First-principles data

ordered Na0.5Li0.5AsS2 (P1, #1) was studied in r2SCAN, where its elastic shear modulus equals 12.8 GPa, its E equals 32.4 GPa, its Poisson ratio (ν) equals 0.26, its ρ_calc equals 2.92 g/cm^3, its bulk modulus equals 22.5 GPa and its universal anisotropy index A^U equals 1.2.